[r2SCAN+rVV10] amorphous InGaZnO4, one Kr atom, at one cell's lowest site, centred 2.09 Å from the nearest atom of the undisturbed glass, closest contact Kr to O 2.74 Å, at rest (remark: a learned potential made the glass; bonds of the glass change): Bader charge on Kr = 0.01 e, greatest distance moved by any atom of the glass = 0.97 Å, strain energy of the glass network = 1.13 eV, residual strain energy after gas removal = 0.07 eV